Simulation summary

LAK + defect scattering theory gives the rearranged defect originating from C_W in Al5W (space group P6322) (remark: not checked against measurements; only the initial slope, as a whole at.% may add far less; a host atom left its site as it relaxed) a residual resistivity in the dilute limit (averaged over directions) of 86.9 μΩ cm per at.%.